Within r2SCAN, AgHfF$_{5}$ (Immm, #71) is found to have a hole mass (along c) of 1.2 m_e, a hole mass (along a) of 9.5 m_e and a hole mass (along b) of 44 m_e.